Calculated properties

HSE run on AlSb in F-43m, interstitial Ni, with the pure elements as reservoirs (remark: a lower state may be missing; a hybrid suits this metal reservoir poorly; not checked against measurements) finished: formation energy with Fermi level in mid gap = 0.90 eV, most stable charge with Fermi level in mid gap = 0.00 e, formation energy with Fermi level at valence band top (charge +1) = 0.40 eV, formation energy with Fermi level at valence band top (charge 0) = 0.90 eV, formation energy with Fermi level at valence band top (charge -2) = 4.14 eV
r2SCAN with HSE06 band edges run on zinc-blende GeSi in F-43m, H at an interstitial site, chemical potentials referenced to the elemental phases (remark: not checked against measurements) finished: formation energy with Fermi level in mid gap = 1.47 eV, most stable charge with Fermi level in mid gap = -1 e